Computed values

FeNiB (space group Ima2), under biaxial strain of +2.4% in the (001) plane | DFT (PBEsol) | d_max from Fe to its first coordination shell: 2.776 Å | lattice strain perpendicular to the (001) planes: -2.146 %
bismuth oxyselenide (space group I4/mmm), (110) biaxial strain, ε_∥ = +1.6%, ε_⊥ = 0 | DFT (PBEsol) | avg. NN distance r_NN: 2.522 Å | distance from selenium to the closest atom in its first coordination shell: 3.289 Å | d_max from Se to its first coordination shell: 3.908 Å
orthorhombic magnesium silicon nitride, -2% uniaxial deformation along [100] | PET-OMat-S (machine-learned potential) | elastic strain energy: 3.208 meV/atom | uniaxial normal stress (compression negative): -4.679 GPa
PtPd3Ge4 (space group Pm), (001) biaxial strain, ε_∥ = -3%, ε_⊥ = 0 | DFT (PBEsol) | avg. NN distance r_NN: 2.450 Å | distance from platinum to the closest atom in its first coordination shell: 2.452 Å | d_max from Pt to its first coordination shell: 2.909 Å
Ba2ZrSnO6 (space group P4/mmm), under biaxial strain of +2.4% in the (110) plane | rigid-ion Morse (force field) | elastic strain energy: 16.59 meV/atom | half-trace of the in-plane stress tensor (compression negative): 7.275 GPa
Pb5STe4 (space group I4/mmm) | DFT (PBE) | electron band mass: 0.19 m0
Li4TaBiNb2O12 (space group R3), -3% uniaxial deformation along [0001] | rev-vdW-DF2 (remark: doubtful) | harmonic average of the effective mass of holes over crystal directions: 4.011 m0
fluorite hafnium dihydride (space group Fm-3m) | rSCAN | enthalpy of formation: -0.6 eV atom⁻¹ [expt.: HfH2 (I4/mmm): formation enthalpy = -132.7 kJ/mol, or -0.4583 eV/atom]
FeTaO2Se2 (space group P2/m), +1.5% uniaxial deformation along [001] | AM05 | average DOS within approximately ±0.4 eV of the Fermi level: 0.523 states/eV per atom | largest on-site spin moment: 3.129 μ_B
manganese dioxide (space group P42nm), under biaxial strain of +1.5% in the (001) plane | r2SCAN meta-GGA | unit-cell edge length a: 4.457 Å | c lattice constant: 2.834 Å | density ρ: 5.128 g/cm³ | avg. NN distance r_NN: 1.868 Å | distance from oxygen to the closest atom in its first coordination shell: 1.868 Å | d_max from O to its first coordination shell: 1.921 Å [expt.: unstrained MnO2 (pyrolusite, P42/mnm): density = 5.06 g/cm³ (single crystal)]
BiSbSe2I2 (space group Pmn21) | PET-OMat-S+D3(BJ) (machine-learned potential) | enthalpy of formation: -0.5 eV atom⁻¹
GeHf5N8 (space group Pm) | optB88-vdW (remark: doubtful) | harmonic average of the effective mass of holes over crystal directions: 1.704 m0